First-principles data

Within r²SCAN+rVV10, rhombohedral graphite (C) is found to have a formation enthalpy of 0.00 eV per atom. In the lab, C (diamond, Fd-3m) shows a formation enthalpy of 1.897 kJ/mol (298 K, from graphite).